DFT results

[PBEsol-1/2 on S 3p, Se 4p and Zn 3d] tetragonal Zn2SeS in I-42d, shells: S 3p Se 4p Zn 3d: band gap in PBEsol-1/2 on S 3p, Se 4p and Zn 3d = 3.46 eV